Simulation summary

formula  space group  case  theory  remark  net spin moment of the cell [μB]  largest spin moment on one atom [μB]
SiCO₄  #3  neutral Si vacancy (site 2 of 2), 36-atom cell  r²SCAN  -  4  0.632
SbTiNbO₆  #2  N-for-O substitution (site 4 of 6), 4.17% N  LDA  -  1  0.675
YSc₅In₂N₈  #160  neutral In vacancy (site 2 of 2), 48-atom cell  r²SCAN+D3(BJ)-ATM  doubtful: the moment doesn't fit the electron count, so bands are partly filled on this k-mesh  1.625  0.236
Zn₂SSe  #115  Mn-for-Zn substitution, 12.5% Mn  PBEsol  -  5  4.058
beta-Ge3N4  P63/m  neutral Ge vacancy, 28-atom cell  WC  -  4  0.914
Si2N2O  Cmc21  neutral N vacancy, 40-atom cell  PBEsol  -  1  0.399
Al₂NP  #156  Cd-for-Al substitution (4-fold site), 5.56% Cd  PBE  doubtful: the moment doesn't fit the electron count, so bands are partly filled on this k-mesh  0.630  0.056
Ba2F2BrCl  P4mm  O substituting for Cl, 1 in 4  PBE+D3(BJ)  -  1  0.976
2H-SiC  P63mc  neutral H interstitial, 48-atom cell  revTPSS  -  1  0.258
CaMgF₄  #123  Na-for-Ca substitution, 1 in 4  r²SCAN  -  1  0.082
Mg₄SSeTe₂  #6  Bi-for-Se substitution, 1 in 4  PBE  doubtful  0.333  0.096
HZO  #11  neutral Hf vacancy, 24-atom cell  r²SCAN+rVV10  -  4  0.724